DFT results

Q: What does HSE06 hybrid DFT give for a lead dopant on a dysprosium site in dysprosium(III) oxide (Dy2O3) (Ia-3) (on the 8a site with 6 O neighbours at a mean 2.28 Å)?
A: The distance from the Pb atom to its nearest neighbour, O (charge +1) is 2.18 Å, the displacement of the Pb atom from the lattice site (charge +1) is 0.00 Å, the distance from the Pb atom to its nearest neighbour, O (charge -1) is 2.47 Å and the displacement of the Pb atom from the lattice site (charge -1) is 0.00 Å.

Task: estimate the r2SCAN meta-GGA result for Pb_Te in paratellurite (tellurium dioxide) (remark: this charge state isn't settled).
Answer: distance from the Pb atom to its nearest neighbour, O (charge -2) 2.31 Å and displacement of the Pb atom from the lattice site (charge -2) 0.40 Å

Task: estimate the HSE06 hybrid DFT result for Pb on Si's site in ZrSiO4 (I41/amd) (remark: this charge state isn't settled).
Answer: distance from the Pb atom to its nearest neighbour, O (charge -2) 2.17 Å and displacement of the Pb atom from the lattice site (charge -2) 0.72 Å